NaAg4Br5 [I4/mmm] (-0.8% biaxial strain in the (001) plane) was studied in GGA-PBEsol (remark: without LO-TO splitting), where its highest optical phonon frequency at Γ equals 190 cm-1. Zn$_2$Ge [Fm$\bar{3}$m, #225] was studied in LDA (remark: without LO-TO splitting), where its highest optical phonon frequency at Γ equals 175 cm-1. Within PET-OMAD-S (machine-learned potential), chalcopyrite TlAgSe$_2$ (under biaxial strain of -2.25% in the (100) plane) (remark: without LO-TO splitting) is found to have a highest optical phonon frequency at Γ of 182 cm-1. HfCoGe2 [P4/nmm] (+4.5% biaxial strain in the (110) plane, other dimensions held) was studied in PET-OMat-S (machine-learned potential) (remark: without LO-TO splitting), where its highest optical phonon frequency at Γ equals 269 cm-1.